| Crystal | Space group | System | Functional | Remark | Result | lab value |
|---|---|---|---|---|---|---|
| hexagonal Co3Si | P63/mmc | beryllium-for-silicon substitution (BeSi), on 1 of 6 sublattice sites | r2SCAN | doubtful: the cells may be in different spin or electronic states, so their differences needn't come from the stated change | lattice parameter a 4.909 angstrom; length of lattice vector c 4.023 angstrom; doped-site bond distance d_avg, averaged over the 12 nearest neighbours 2.421 angstrom; relative change in mean atomic volume 3.643 % | - |
| zircon (ZrSiO4) | - | chromium-for-zirconium substitution (CrZr), on 1 of 6 sublattice sites | PBEsol | - | lattice parameter a 6.558 angstrom; length of lattice vector c 5.980 angstrom; doped-site bond distance d_avg, averaged over the 8 nearest neighbours 2.147 angstrom; relative change in mean atomic volume -1.896 % | - |
| trigonal Ti4CP2N | P-3m1 | antimony-for-phosphorus substitution (SbP), on 1 of 8 sublattice sites | r2SCAN | - | lattice parameter a 3.181 angstrom; length of lattice vector c 11.55 angstrom; doped-site bond distance d_avg, averaged over the 6 nearest neighbours 2.654 angstrom; relative change in mean atomic volume 2.250 % | - |
| tetragonal MoNi2Zn | P4/mmm | - | r2SCAN | - | lattice parameter a 2.631 angstrom; length of lattice vector c 7.066 angstrom; density 9.463 g/cm^3; average nearest-neighbor distance ⟨dNN⟩ 2.535 angstrom; shortest nearest-neighbor distance 2.504 angstrom | - |
| tetragonal Hg7STe6 | I-4m2 | copper-for-mercury substitution (CuHg) (site 4 of 4), on 1 of 14 sublattice sites | r2SCAN | - | lattice parameter a 4.563 angstrom; length of lattice vector c 44.55 angstrom; doped-site bond distance d_avg, averaged over the 4 nearest neighbours 2.562 angstrom; relative change in mean atomic volume -2.685 % | - |
| KNa2PO3S | Cm | Sb substituting for S, 1 in 4 | HSE06 | - | lattice parameter a 7.966 angstrom; cell length b 8.059 angstrom; length of lattice vector c 5.544 angstrom; average distance from the dopant atom to the nearest neighboring atom 2.445 angstrom; relative change in mean atomic volume 5.254 % | - |
| Pd19PtAl8 | C2 | - | r2SCAN | - | lattice parameter a 8.233 angstrom; cell length b 12.19 angstrom; length of lattice vector c 8.287 angstrom | - |
| tetragonal Sr2Pt3Al4Ge | P-4m2 | tin-for-germanium substitution (SnGe), on 1 of 4 sublattice sites | r2SCAN | - | lattice parameter a 4.382 angstrom; length of lattice vector c 10.50 angstrom; doped-site bond distance d_avg, averaged over the 4 nearest neighbours 2.716 angstrom; relative change in mean atomic volume 0.957 % | - |
| antifluorite Li2S | Fm-3m | - | PBEsol | - | lattice parameter a 5.655 angstrom | a = 5.71 Å (fluorite, X-ray diffraction) |
| rhombohedral Y3BiO6 | R-3 | lanthanum-for-yttrium substitution (LaY), on 1 of 12 sublattice sites | HSE06 | - | lattice parameter a 9.708 angstrom; length of lattice vector c 11.50 angstrom; doped-site bond distance d_avg, averaged over the 6 nearest neighbours 2.419 angstrom; relative change in mean atomic volume 1.133 % | - |
| rhombohedral In6AlN7 | R3m | gallium-for-aluminum substitution (GaAl), on 1 of 4 sublattice sites | r2SCAN | - | lattice parameter a 3.473 angstrom; length of lattice vector c 59.85 angstrom; doped-site bond distance d_avg, averaged over the 4 nearest neighbours 2.075 angstrom; relative change in mean atomic volume 0.257 % | - |
| InSb-IV | Cmcm | copper-for-indium substitution (CuIn) (site 2 of 2), on 1 of 12 sublattice sites | PBEsol | - | lattice parameter a 5.963 angstrom; cell length b 6.169 angstrom; length of lattice vector c 17.29 angstrom; doped-site bond distance d_avg, averaged over the 8 nearest neighbours 3.060 angstrom; relative change in mean atomic volume -2.695 % | - |